First-principles data

We ran r2SCAN+rVV10 and r2SCAN on Sr$_5$Sn$_2$P$_6$ (Pbam) and found that its average longitudinal optical (LO) phonon energy is 31 meV. When YPSe$_2$S$_2$ (P$\bar{1}$) is calculated with r2SCAN + SOC, the n$_i$(900 K) is 7.8e+15 cm^-3. We ran r2SCAN+rVV10 on CsPrS$_2$ (R$\bar{3}$m) and found that its cell volume per atom is 31.4 Å³/atom. When ZnPdGaO$_4$ (C2/m) is calculated with DFT (r2SCAN), the Zn-projected ⟨ω$_{ph}$⟩ is 177 cm-1, the Pd-projected ⟨ω$_{ph}$⟩ is 233 cm-1, the Ga-projected ⟨ω$_{ph}$⟩ is 221 cm-1 and the O-projected ⟨ω$_{ph}$⟩ is 442 cm-1. When holes in CaPtSi (P2$_1$3) is calculated with r2SCAN + SOC (remark: The undoped crystal's own electrons and holes change the coefficient by 10 μV/K or more up to 10²¹ per cm³ at 300 K, up to 10²¹ at 600 K and up to 10²¹ at 900 K, and the second set's often at heavier doping and lower temperature too. Those values hang on the overlap, and on giving electrons and holes the same relaxation time. HSE06 gives these bands no gap), the Seebeck coefficient S at T = 900 K and doping concentration 1e+18 cm⁻³ is 23 uV/K, the Seebeck coefficient S at T = 900 K and doping concentration 1e+19 cm⁻³ is 23 uV/K, the Seebeck coefficient S at T = 900 K and doping concentration 1e+20 cm⁻³ is 23 uV/K and the Seebeck coefficient S at T = 900 K and doping concentration 1e+21 cm⁻³ is 23 uV/K. We ran DFT (r2SCAN) on AgSiF₆ (P1̄, no. 2) and found that its mean force-constant self-term for Ag is 191 N/m, its mean force-constant self-term for Si is 578 N/m and its mean force-constant self-term for F is 182 N/m. We ran DFT (r2SCAN) on Ag$_2$SiS$_3$ (P2$_1$/c) and found that its temperature derivative of the valence band maximum energy at room temperature without thermal expansion is 0.26 meV/K, its zero-point shift ΔE$_{VBM}$ without lattice expansion is 65 meV and its valence band edge shift at room temperature (fixed lattice) is 122 meV. We ran r2SCAN+U on NiInF$_6$ (P$\bar{1}$) (T/K = 600) and found that its phonon thermal conductivity in the a direction inside one 100 nm grain is 2.0 W/(m K), its lattice thermal conductivity along the b axis within a single 100 nm grain is 2.2 W/(m K) and its κ$_L$ along c in a single 100 nm grain is 2.4 W/(m K).